DFT results

neodymium orthoferrite (NdFeO3), (1 0 0) facet by r2SCAN+U+rVV10 => γ_surf 1.55 J m-2
orthorhombic La3Zn11 intermetallic (Immm), (0 1 3) facet by r2SCAN+rVV10 => γ_surf 1.25 J m-2
trigonal lanthanum scandium copper silicide LaScCu2Si2(0001) surface (P-3m1) by r²SCAN => γ_surf 1.47 J m-2
monoclinic rubidium gadolinium bromide Rb3GdBr6(0 2 1) surface (C2) by r2SCAN+rVV10 (remark: perhaps lowered by a distortion) => γ_surf 0.18 J m-2
orthorhombic La3Ni intermetallic (Pnma), (0 1 0) facet, no spin by r2SCAN+rVV10 => γ_surf 0.97 J m-2
tetragonal ZrTaRu2 intermetallic (P4/mmm), (2 1 2) facet by r²SCAN => γ_surf 2.25 J m-2
cubic Ge(1 1 1) surface (Fm-3m) by r²SCAN => γ_surf 0.34 J m-2; vs lab value: Ge (Fd-3m): surface energy = 1.06 J/m² ((111) face, near liquid nitrogen temperature)
tetragonal Sr2NiMoO6(1 0 0) surface by r²SCAN => γ_surf 1.10 J m-2
monoclinic Sc2GeO5(1 0 0) surface (C2/c) by r²SCAN => γ_surf 1.10 J m-2
monoclinic ZrGe7Si16S48(2 0 1) surface (C2) by r²SCAN (remark: perhaps lowered by a distortion) => γ_surf 0.37 J m-2
Mg2HgCdSe4 (I-42m), (101) surface by r2SCAN+rVV10 => γ_surf 0.64 J m-2
orthorhombic titanium aluminum nitride Ti3AlN(1 3 0) surface (Cmcm) by LDA => γ_surf 2.30 J m-2
hexagonal tungsten nickel phosphide WNiP2(0001) surface (P63/mmc), no spin by r²SCAN => γ_surf 1.86 J m-2
orthorhombic magnesium rhodium germanide Mg5Rh6Ge(1 0 0) surface (Immm) by r²SCAN => γ_surf 1.72 J m-2
C15 YIr2 (Fd-3m), (210) surface by r²SCAN => γ_surf 2.21 J m-2
Bi8Te3 (R-3m), (01-18) surface by r2SCAN+rVV10 => γ_surf 0.48 J m-2
tetragonal lanthanum platinum germanide LaPtGe(1 0 5) surface (I41md) by GGA-PBEsol => γ_surf 1.23 J m-2
Na3Ir4Ge4 (I-43m), (100) surface by GGA-PBEsol => γ_surf 1.20 J m-2
hexagonal titanium palladium nitride Ti2PdN(10-12) surface (P63/mmc) by r²SCAN => γ_surf 1.98 J m-2
tetragonal thallium copper selenide TlCu4Se3(0 0 1) surface (P4/mmm), another cut by GGA-PBEsol => γ_surf 0.34 J m-2
Ba4Ta2O9 (P321), (10-10) surface by r²SCAN => γ_surf 1.00 J m-2
rhombohedral zirconium aluminum carbide Zr5Al2C3(01-12) surface (R-3m) by r²SCAN => γ_surf 1.80 J m-2
tetragonal zinc zirconium nitride ZnZr8N4(2 1 0) surface (I4/m) by GGA-PBEsol => γ_surf 1.95 J m-2
Y4Ti3SnO14 (R-3m), (20-25) surface by r²SCAN => γ_surf 1.36 J m-2